First-principles data

Cd2PbSnSeTe3 in Pm | LDA (remark: doubtful: it includes the strain energy of another functional's geometry) | energy of mixing from Pb2Cd2SeTe3 and Sn2Cd2SeTe3 in the Pm structure -1.946 meV/atom